- BaCu2O4 (Cmmm): r²SCAN V/N 15.7 Å3/atom
- ordered ScSe0.75S0.25 (R-3m), spin-orbit: if heavy: r²SCAN logarithmic average phonon frequency ω_log in r2SCAN, including any spin-orbit correction 15.3 meV, clean-limit London penetration depth (r2SCAN, with any spin-orbit correction) 67 nm, intrinsic coherence length ξ_0 (r²SCAN, SOC-corrected where applicable) 133 nm, relative spread of the superconducting gap over the Fermi surface (r2SCAN, with any SOC correction) 59 %, r2SCAN λ⟨ω²⟩ with spin-orbit correction where applied 203 meV²
- Sr2CuSi (R3m): r2SCAN+rVV10 bulk elastic modulus 26 GPa
- Mg13HgSi7 (R3), temperature: 300, bands: hse06, carriers: holes, doping: 19: perturbation theory (r2SCAN) high-frequency dielectric constant used as input to AMSET 15.1